{"formula": "[TiOCl3(H2O)2]⁻ dissolved in water", "case": "singlet state, distorted octahedral geometry", "xc": "ωB97M-V/SMD//B3LYP-D4 with no outer waters", "lowest Wiberg bond order from Ti to Cl": 0.60, "highest Wiberg bond order from Ti to Cl": 0.70, "Wiberg bond order from Ti to oxo": 1.97, "lowest Wiberg bond order from Ti to water": 0.12, "highest Wiberg bond order from Ti to water": 0.26}
{"formula": "aqueous [TiCl3(OH)(H2O)2]", "case": "distorted octahedral, singlet", "xc": "ωB97M-V/SMD//B3LYP-D4 with no outer waters", "lowest Wiberg bond order from Ti to Cl": 0.74, "highest Wiberg bond order from Ti to Cl": 0.93, "Wiberg bond order from Ti to hydroxide": 1.22, "lowest Wiberg bond order from Ti to water": 0.28, "highest Wiberg bond order from Ti to water": 0.29}